DFT results

We ran DFT (r2SCAN) on an In atom (bonded to 6 O; 3.95 Å from the defect) at an O vacancy holding one H (charge -1; as H on metal; the missing O was bonded to 1 In, 2 Ga and 1 Zn; nearest metals Ga at 2.0 Å, Zn at 2.0 Å, Ga at 2.2 Å, In at 2.4 Å and Zn at 3.3 Å) in InGaZnO4 with an amorphous structure (remark: not checked against measurements; a learned potential made the glass; it may ionize in a larger cell; metals trap two of the electrons, and in HSE06 such forms are almost never as stable as charge +1; without the cell's charged background, about 0.2 eV higher per unit of positive charge; with the core hole its sign may differ) and found that its initial-state In 1s binding-energy shift (relative to its element's mean in the defect-free film) is -0.13 eV and its initial-state In 1s binding-energy shift (relative to the same atom without the defect) is -0.08 eV.